Calculated properties

Pca2₁ Hf₀.₅Zr₀.₅O₂ with Al on 9.38% and V on 9.38% of the cation sites, 0 GPa, Hf₁₃Zr₁₃Al₃V₃O₆₄ quasirandom supercell, single configuration, single domain, 1-axis on the long axis, 3-axis on the polarization vector as defined from cubic fluorite; LDA (remark: not checked against measurements); e31: -1.78 C/m²; e32: -2.33 C/m²; e15: -0.38 C/m²; e24: 0.74 C/m²
polar orthorhombic (Pca21) ZrO2 with N on 1.56% of the anion sites and Cl on 1.56% of the anion sites, stress-free, Zr32O62NCl cell; HSE06 on r2SCAN+rVV10 geometries (remark: not checked against measurements); theoretical band gap (counting any defect levels): 5.1 eV
Mg diffusion along the Σ9 (114)[1-10] symmetric tilt grain boundary in bcc Mo; RPBE (remark: the same calculation in r2SCAN missed its lab check); sum of migration energy along [221̄] and any defect formation energy: 3.56 eV
aqueous cleavage of the Si-O bond of Si(OH)2-O in the ring Si(OH)2O(SiH2O)3 (a cluster model of SiO2) by HO2⁻ (keeping its O-O bond), 1 M etchant, 3 more waters treated explicitly, associative channel; ωB97M-V/SMD//B3LYP-D4 (remark: this method missed its lab check); ΔE_elec of the reactant complex vs. separated reactants: -85.8 kJ mol⁻¹; electronic energy change from the separated reactants to the first transition state (forming the Si-O bond): -50.2 kJ mol⁻¹; ΔE_elec of the intermediate (adduct) vs. separated reactants: -80.4 kJ mol⁻¹; ΔE(TS2, Si–O cleavage) relative to separated reactants: -35.7 kJ mol⁻¹; electronic energy of the post-reaction complex with respect to the separated reactants: -62.5 kJ mol⁻¹
the reactant complex of the gas-phase protolysis Ti(CH3O)3F + CH3OH → Ti(CH3O)4 + HF, singlet; ωB97X-D3(BJ); r(Ti–F) of the scissile bond: 1.81 Å; Mayer bond order of the reaction's scissile Ti–F bond: 0.85; r(H–O) of the scissile bond: 0.97 Å; Mayer bond order of the reaction's scissile H–O bond: 0.93; d(Ti–O) for the bond formed by the reaction: 2.36 Å; titanium-oxygen bond order from Mayer analysis for the bond that the reaction forms: 0.25
non-crystalline In–Ga–Zn oxide with [In]:[Ga]:[Zn] = 1:2:1, Ga atom (bonded to 5 O; to 4 O without the defect; 2.34 Å from the defect) at interstitial H (charge -1; as a hydroxyl; nearest metals Ga at 2.3 Å, Ga at 2.3 Å, Zn at 2.8 Å, Zn at 3.0 Å and In at 3.0 Å); LAK on r2SCAN geometries (remark: such values missed their lab check; a learned potential made the glass; metals trap two of the electrons, and in HSE06 such forms are almost never as stable as charge +1; includes a lasting rearrangement of the glass); ⁷¹Ga NMR quadrupolar coupling parameter C_Q: 17.3 MHz
rutile SnO2 in P42/mnm, Sb on Sn's site next to Zn on Sn's site, in its lowest form at each charge; HSE06 (remark: the supercell may bias an open shell's anisotropy; not checked against measurements); change in charged-state formation energy at EF = VBM, q = +1, hydrostatic ΔV/V = -1.5%: -10 meV; change in charged-state formation energy at EF = VBM, q = +1, hydrostatic ΔV/V = +1.5%: -1 meV; formation enthalpy change of the defect in charge state +1 with -2% equibiaxial strain in the (001) plane, Fermi energy at the valence-band edge: -39 meV; formation enthalpy change of the defect in charge state +1 with +2% equibiaxial strain in the (001) plane, Fermi energy at the valence-band edge: -28 meV; change in defect formation energy at -1% strain under uniaxial stress along [100] for charge state +1, most favorable orientation, Fermi level at the VBM: -10 meV; change in defect formation energy at +1% strain under uniaxial stress along [100] for charge state +1, most favorable orientation, Fermi level at the VBM: -8 meV
reaction Ru(CH2CHCHCH2)(PhEt)* → Ru(CH2CHCHCH)(PhEt)* + H* on Ru(10-15) precovered with 5.9 NH per nm², 1.69 nm² cell, PhEt: ethylbenzene; rev-vdW-DF2 (remark: the layer rearranges into a higher form than its reference, and a lower one may exist; the search may have missed a lower arrangement of the layer); C–H distance in the transition state, breaking bond: 1.22 Å; magnitude of the imaginary vibrational wavenumber at the saddle point, slab kept rigid: 444 1/cm; net charge on the adsorbate at the saddle point (Bader partitioning): -0.65 e; ZPE correction to the forward barrier: -0.13 eV